DFT results

DyGa in Cmcm by r²SCAN => volume-normalised absorption cross-section of a small spherical particle in water over 400–700 nm 19 μm²/μm³, volume-normalised absorption cross-section of a small spherical particle in water over 700–1350 nm 7.0 μm²/μm³
NiZrSnSe3 in Cmcm by r2SCAN+rVV10 => average partial charge on nickel by Bader partitioning 0.06 e, average partial charge on zirconium by Bader partitioning 1.92 e, average partial charge on tin by Bader partitioning 0.80 e, average partial charge on selenium by Bader partitioning -0.93 e
Mg8RhIr2 in Immm by r²SCAN => number of electrons in occupied 4d states per Rh atom 9.0, centre of gravity of the occupied Rh 4d states with respect to the Fermi energy -2.04 eV, number of electrons in occupied 5d states per Ir atom 8.9, centre of gravity of the occupied Ir 5d states with respect to the Fermi energy -2.25 eV
La3AlSn3 in C2/m by r²SCAN => density of states at the Fermi energy including spin-orbit interaction 0.69 per eV per atom
Mg2PtAl6 in P-3m1 by r²SCAN => width of the hyperbolic frequency range 0.00 eV, average interband ε₂ between 800 and 2500 nm 52
SrAlSiN3 in P21 by r2SCAN shifted to the HSE06 gap => static index of refraction (electronic only) 2.08, high-frequency dielectric constant 4.31, refractive index n (λ = 589 nm) 2.12, long-wavelength birefringence 0.055, birefringence at a wavelength of 589 nm 0.064, Abbe value 34
C22H28N2O6 in P-1 by r2SCAN+rVV10 => electron effective mass mn* (density of states) 9.4 m_0, effective density of states at the conduction band edge at room temperature 7.2e+20 per cm³, CB1–CB2 separation 1.48 eV, mh* 18 m_0, mh* (DOS) 9.8 m_0, VB effective density of states at room temperature 7.7e+20 per cm³
RbPtGe2 in Cmcm by r²SCAN => interband imaginary permittivity ε″ at 0.5 eV 28, interband imaginary permittivity ε″ at 0.75 eV 23, interband imaginary permittivity ε″ at 1 eV 15, interband imaginary permittivity ε″ at 1.25 eV 14, interband imaginary permittivity ε″ at 1.5 eV 14, interband imaginary permittivity ε″ at 2 eV 11